Computed values

Crystal, Symmetry, System, Method, Remark, Result
CuAl2-type NiTa2, -, "Pt_Ni, 1 of 8 replaced", DFT (LDA), -, D(E) averaged from about 0.4 eV below to about 0.4 eV above EF 0.914 states/eV per atom
Fe2Se2S, C2, -, v2-sregTM, -, D(E) averaged from about 0.4 eV below to about 0.4 eV above EF 0.734 states/eV per atom
NbTiZr2N4, P-6m2, -, N12, -, D(E) averaged from about 0.4 eV below to about 0.4 eV above EF 0.392 states/eV per atom
La5YAs6, C2/m, -, vdW-DF3-opt1, -, D(E) averaged from about 0.4 eV below to about 0.4 eV above EF 0.158 states/eV per atom
MoTa2, I4/mmm, "neutral Ta_Mo, calculated in a cell of 27 atoms", OFR2, -, D(E) averaged from about 0.4 eV below to about 0.4 eV above EF 0.992 states/eV per atom
AuRu2Sc3, P4/mmm, "neutral Au_Ru, calculated in a cell of 24 atoms", hybrid DFT (HSE06), -, D(E) averaged from about 0.4 eV below to about 0.4 eV above EF 0.365 states/eV per atom
Ti2Te3, R-3, -, hybrid DFT (HSE06), -, D(E) averaged from about 0.4 eV below to about 0.4 eV above EF 0.472 states/eV per atom
Al11Cu5, P4mm, "Pt_Cu (site 2 of 5), Pt doping level: 20%", DFT (r2SCAN), -, D(E) averaged from about 0.4 eV below to about 0.4 eV above EF 0.339 states/eV per atom
PtBa2LiO6, Fm-3m, "neutral V_Ba, calculated in a cell of 40 atoms", DFT (PBEsol), -, D(E) averaged from about 0.4 eV below to about 0.4 eV above EF 0.750 states/eV per atom
Cu3Pt, Pm-3m, -, DFT (r2SCAN), -, D(E) averaged from about 0.4 eV below to about 0.4 eV above EF 0.456 states/eV per atom
La4PtSeS2, P2/m, "I substituting for Se, 1 in 4", DFT (r2SCAN), -, D(E) averaged from about 0.4 eV below to about 0.4 eV above EF 0.644 states/eV per atom
CuLi4Ni7, Pm, -, hybrid DFT (HSE06), -, D(E) averaged from about 0.4 eV below to about 0.4 eV above EF 0.284 states/eV per atom; spin polarization around the Fermi energy -12.77 %; highest spin magnetic moment among all atomic sites 0.918 Bohr magnetons
A15 AuTa3, -, -, HSEsol, -, D(E) averaged from about 0.4 eV below to about 0.4 eV above EF 0.851 states/eV per atom
BaPt4Si4, I4/m, "Cs substituting for Ba, 1 in 4", hybrid DFT (HSE06), -, D(E) averaged from about 0.4 eV below to about 0.4 eV above EF 0.151 states/eV per atom
SnC, C2/m, -, DFT (LDA), -, D(E) averaged from about 0.4 eV below to about 0.4 eV above EF 0.273 states/eV per atom
Ta2Si, I4/mcm, "Pt substituting for Si, 1 in 8", r2SCAN-L, -, D(E) averaged from about 0.4 eV below to about 0.4 eV above EF 0.579 states/eV per atom
TiZr3Hf3N8, R-3m, "neutral Zr_Hf, calculated in a cell of 30 atoms", hybrid DFT (HSE06), -, D(E) averaged from about 0.4 eV below to about 0.4 eV above EF 0.179 states/eV per atom
Mo14TaZr, Cmmm, -, DFT (PBEsol), -, D(E) averaged from about 0.4 eV below to about 0.4 eV above EF 0.562 states/eV per atom
Pd3RhSc4, P4/mmm, "Ag_Pd (next to 6 Pd and 8 Sc), 1 of 12 replaced", DFT (r2SCAN), -, D(E) averaged from about 0.4 eV below to about 0.4 eV above EF 0.621 states/eV per atom
InZn3Au4, Pmma, "Cd_In, 1 of 4 replaced", hybrid DFT (HSE06), doubtful, D(E) averaged from about 0.4 eV below to about 0.4 eV above EF 0.196 states/eV per atom
Al5Pd6, C2/m, "Cd_Pd (13-fold site), 1 of 18 replaced", DFT (r2SCAN), doubtful: a label or description may not fit the structure that was computed, D(E) averaged from about 0.4 eV below to about 0.4 eV above EF 0.365 states/eV per atom
Sc4Sb3Se, Pmm2, "neutral Se vacancy, 32-atom cell", DFT (PBEsol), -, D(E) averaged from about 0.4 eV below to about 0.4 eV above EF 0.477 states/eV per atom
MnHf2O3, P-62c, -, SOGGA11, -, "D(E) averaged from about 0.4 eV below to about 0.4 eV above EF 0.319 states/eV per atom; highest spin magnetic moment among all atomic sites 3.619 Bohr magnetons; E_mix (ref. HfO and MnO, both P-62m) -48.08 meV atom⁻¹"
Sn3PtSr3, P-1, -, DFT (r2SCAN), -, D(E) averaged from about 0.4 eV below to about 0.4 eV above EF 0.401 states/eV per atom
orthorhombic TiLaO3, -, -, hybrid DFT (HSE06), -, D(E) averaged from about 0.4 eV below to about 0.4 eV above EF 0.309 states/eV per atom
ZrIr3B4, P63/m, "Hf substituting for Zr, 25% Hf", DFT (PBEsol), -, D(E) averaged from about 0.4 eV below to about 0.4 eV above EF 0.274 states/eV per atom
Sn2Rh, I4/mcm, "Ge_Sn, 1 of 16 replaced", DFT (PBEsol), -, D(E) averaged from about 0.4 eV below to about 0.4 eV above EF 0.380 states/eV per atom
In6Pd6Ca, C2/m, -, vdW-DF3-opt2, -, D(E) averaged from about 0.4 eV below to about 0.4 eV above EF 0.474 states/eV per atom
FeZr2Sc, P4mm, "neutral Zr_Sc, calculated in a cell of 32 atoms", r2SCAN+rVV10, -, D(E) averaged from about 0.4 eV below to about 0.4 eV above EF 0.878 states/eV per atom
D022 Al3V, -, "Hf_V, 1 of 9 replaced", vdW-DF-C09, -, D(E) averaged from about 0.4 eV below to about 0.4 eV above EF 0.311 states/eV per atom
Co7NiCu4, P3m1, "Pt substituting for Co (site 5 of 7), 3.57% Pt", DFT (r2SCAN), -, D(E) averaged from about 0.4 eV below to about 0.4 eV above EF 0.674 states/eV per atom; spin polarization around the Fermi energy -57.64 %; total spin moment per cell 48.29 Bohr magnetons; highest spin magnetic moment among all atomic sites 1.838 Bohr magnetons
Al2NiPt, I-4m2, "Fe_Pt, 1 of 9 replaced", DFT (PBEsol), -, D(E) averaged from about 0.4 eV below to about 0.4 eV above EF 0.342 states/eV per atom; spin polarization around the Fermi energy -19.51 %; total spin moment per cell 1.951 Bohr magnetons; highest spin magnetic moment among all atomic sites 1.810 Bohr magnetons